Simulation summary

With r2SCAN+rVV10, we obtain for the reaction O-SiH2(NEt2)* + OH → O-SiH(NEt2)* + H2O (hydrogen abstraction by a radical; following O-H* + SiH2(NEt2)2 → O-SiH2(NEt2)* + HNEt2; the grafted Si is bonded to one O of the surface) on SiO2(101) (α-cristobalite, 4.9 single silanols/nm²) (1.63 nm² cell) (remark: not checked against measurements; no saddle was found) an activation barrier (from the start of the path) of 0.00 eV and an overall barrier (largest rise from any state to a later one, desorption included) of 0.64 eV.